Calculated properties

[r2SCAN ΔSCF on r2SCAN+rVV10 geometries] adsorbate-free Ru (0001) facet, surface Ru atom (bonded to H and 9 Ru, and to Si of the adsorbate; 0.1 Å above the adsorbate-free surface's top heavy atom; one of 2 alike) beside the adsorbed product of the step SiH3(NiPr2) → SiH3* + NiPr2*, coverage 0.99 per nm² (remark: its lab check passed, but had no case like this; the product may have lower forms): Ru 3d5/2 XPS peak position on a Fermi-referenced binding-energy scale calibrated with one measured line = 279.81 eV, ΔBE(Ru 3d5/2) vs. the substrate peak = -0.19 eV, initial-state part of BE(Ru 3d5/2) − BE(substrate Ru 3d5/2) = -0.25 eV, final-state contribution to the Ru 3d5/2 core-level shift relative to the substrate peak = 0.06 eV